- NH2⁻ formation from SnH3(NH2) by gas-phase DEA with loss of neutral SnH3: PBE0-D3(BJ)//ωB97X-D3(BJ) (remark: not checked against measurements) 0 K thermochemical limit for the reaction 2.48 eV
- bare (100) face of TiN, C atom (bonded to 3 H and C; one of 3 alike) of intact adsorbed NEt3, adsorbed at an areal density of 0.86/nm²: RPBE ΔSCF on r2SCAN+rVV10 geometries (remark: its lab check passed, but had no case like this; the hole is probably overscreened in this small cell) C 1s BE (vs. EF, one-point calibration to experiment) 286.22 eV
- Ti at the coincidence interface of Cu(111) with N-terminated WC-type TaN(0001), one solute atom per 0.66 nm², matched at 4:3 surface cells, rotated by 30°, TaN strained by -0.6% and -0.6%: DFT-PBEsol (remark: the same calculation in r2SCAN missed its lab check; an idealized interface, with no sites tried inside the TaN; the two sides sheared, so it depends on the coverage; the fracture surfaces are metastable) Rice-Wang ΔW_sep per solute, solute retained on the cleaved TaN surface (< 0 embrittling) -0.93 eV
- anatase TiO2 with 5 Ge for Ti in 8 formula units, one quasi-random cell, stress-free, space group P2, the ideal anatase cell's axes a ≤ b, single domain at 0 K and fixed strain: r2SCAN+rVV10 with PBEsol's Born charges and ε∞ (remark: this method missed its lab check) smallest principal value of the zero-frequency dielectric tensor 12.9, second-largest eigenvalue of the total (electronic + ionic) dielectric tensor 17.8, largest principal static dielectric constant 19.4
- CHOH* → CH* + OH* on the Mo/N-terminated β-Mo2N(001) surface: harmonic transition-state theory on r2SCAN+rVV10//rev-vdW-DF2 (remark: the same calculation in rev-vdW-DF2 missed its lab check on barriers; the saddle has no imaginary mode on a rigid slab) log10 of the reverse rate coefficient in s⁻¹ per surface site at 300 °C, for unit coverages of the reacting species -4.6
- β-silicon nitride (space group P63/m), O-vacancy pair (O_N–Va_N), net charge 0, C1 with pseudo-Cs symmetry: PBEsol at r2SCAN's lattice average distance between the defect O atom and 2 neighboring Si atoms 1.666 Å
- alpha-Al2O3 (space group R-3c), C on Al's site, neutral, 1 unpaired electron, C relaxed off the site, 1e20 defects/cm³, averaged over directions: HSE06 (partly with r2SCAN force constants) + T-matrix and Boltzmann transport (remark: the same calculation in r2SCAN missed its lab check; leaves out scattering by the defect's spin or reorientation) relative decrease in lattice thermal conductivity κL at 300 K 16 %, additional thermal resistivity at 300 K 5.2 m K/kW
- bimolecular gas-phase exchange HfF4 + AlH(CH3)2 → HfHF3 + Al(CH3)2F: PBE0-D3(BJ)//ωB97X-D3(BJ) (remark: not checked against measurements) molar reaction enthalpy ΔrH at T = 298 K 20.3 kJ mol⁻¹
- fragmentation of surface-bound Ni(CO)4 into surface-bound Ni(CO)3 and CO on NiAl(110) with Al/Ni termination and a pre-existing Ni adlayer of 22.4 atoms nm⁻², supercell area of 0.94 nm²: harmonic transition-state theory on rev-vdW-DF2 (remark: this method missed its lab check on clean surfaces' barriers; may be too fast, as any rise to the separated fragments isn't counted) base-10 logarithm of the reactive sticking coefficient at 300 °C 0.0
- pristine Mo(110), inhibitor layer of benzotriazole (bound by benzotriazole → C6H5N3*), surface cell area 1.54 nm²: r2SCAN+rVV10 (remark: this method missed its lab check on layers' densities and losses; sensitive to the site) stepwise reaction energy per added molecule for a coverage increase from 0 to 0.7 molecules/nm² -6.18 eV, stepwise reaction energy per added molecule for a coverage increase from 0.7 to 1.3 molecules/nm² -6.04 eV, stepwise reaction energy per added molecule for a coverage increase from 1.3 to 2 molecules/nm² -5.88 eV, stepwise reaction energy per added molecule for a coverage increase from 2 to 2.6 molecules/nm² -2.75 eV
- gas-phase complex formed between RuOF4 and H2O prior to the addition step that gives Ru(OH)2F4, singlet spin state: PBE0-D3(BJ)//ωB97X-D3(BJ) (ωB97X-V for some structures) (remark: not checked against measurements) ΔH(298 K) relative to separated reactants -42.3 kJ mol⁻¹
- Mo5Si3 (space group I4/mcm), Mo on Si's site, the 4a Si site: r2SCAN + defect scattering theory (remark: not checked against measurements) Tr(Δρ0)/(3c) (c → 0) 50.3 μΩ cm per at.%, dilute-limit defect resistivity per at.% for current along a 44.3 μΩ cm per at.%, out-of-plane (c-axis) residual resistivity per at.%, dilute limit 62.2 μΩ cm per at.%
- aqueous cleavage of the Sn-O bond of Sn(OH)3-OSi(OH)3 (a cluster model of a silicate of Sn) by water, hydrolysis in pure water, 3 additional explicit water molecules: B3LYP-D4/C-PCM (remark: this method missed its lab check; rough, as its top isn't a saddle; the metal has fewer neighbors than in many solids, so may react far more easily than its film; the metal may hold too few waters; ωB97M-V's barriers on metals are below measured ones; forms with a further bridge, which can be much lower, were left out) free energy difference at 25 °C between the two points that fix the ωB97M-V barrier (upper minus lower) 38.6 kJ mol⁻¹
- amorphous HfO2 with 6.7×10¹⁴ OH/cm², reaction O-H* + Ru(EtCp)2 → O-Ru(EtCp)* + EtCpH (Ru(EtCp)2 = bis(ethylcyclopentadienyl)ruthenium) at a full inhibitor layer of acetylacetone (enol) (bound by Hacac + OH* → C5H7O2* + H2O; 3.3 per nm²), A = 1.19 nm², P = 10 Pa: transition-state theory on optB88-vdW//r2SCAN+rVV10 (remark: not checked against measurements; a higher saddle may lie on the way; a surface atom is drawn up, over an unknown barrier; an unconfirmed saddle; crowded by its periodic images; one patch of a glass that a learned potential made; with estimated vibrations) log10 of the site-normalised net rate (s⁻¹) at 150 °C, parallel reactions not considered -38.3, log10 of the site-normalised net rate (s⁻¹) at 250 °C, parallel reactions not considered -31.0, log10 of the site-normalised net rate (s⁻¹) at 350 °C, parallel reactions not considered -26.3
- SiCl2N(CH3)2* → N(CH3)2* + SiCl2* step on the Si-terminated IrSi(011) surface, indexed with b < a < c: rev-vdW-DF2 (remark: this method missed its lab check) intrinsic activation energy of the surface step, from the adsorbed reactant 0.49 eV
- 4H-SiC (space group P63mc), B on C's site next to interstitial O, 4H polytype, charge 0, spin 1/2, on the hexagonal site of C, about Cs symmetry, nucleus: O with 1 B at 1.40 Å and 2 Si at 1.63 to 1.85 Å, part of the defect, 1.4 Å from the atom with the most spin: r2SCAN on HSE06 geometries (remark: this charge is never the stable one) CQ(¹⁷O) 5.50 MHz, net unpaired spin inside the atomic Voronoi polyhedron 0.094 electrons